Simulation summary

We ran PBEsol on HSE06 geometries on Cl on the O site adjacent to F on the O site (Cl_O–F_O) in corundum (Al2O3) (charge +1, spin 1/2, about C1 symmetry, nucleus: Al with 4 O at 1.77 to 2.01 Å and 1 Cl at 2.18 Å, 2.56 Å from the atom with the most spin) (remark: this charge is never the stable one; the sign means little, as η is near 1) and found that its quadrupole coupling eQVzz/h of ²⁷Al is -5.41 MHz.
We ran DD-PBE0 on HSE06 geometries on Mn on the Al site (Mn_Al) in 2H-AlN (charge +2, spin 1, about C3v symmetry, nucleus: Al with 4 N at 1.86 to 2.00 Å, 3.1 Å from the atom with the most spin, mean of 3 alike) and found that its quadrupole coupling eQVzz/h of ²⁷Al is 11.2 MHz and its net spin on the atom (in its Voronoi cell) is 0.006 electrons.